Simulation summary

AgIn3 (space group Pm-3m); DFT-r2SCAN; bare intraband plasma frequency ħω_p: 6.75 eV; position of the lowest plasmon resonance: 10.43 eV; plasmonic quality factor −ε1/ε2 at 633 nm: 1.5; solar absorptance αs (opaque): 19 %; daylight transmittance of a 10 nm film: 18 %; average interband contribution to Im(ε) in the 800–2500 nm range: 44
bismuth phosphide (space group C2/m); r2SCAN+rVV10; heat of formation: 0.05 eV/atom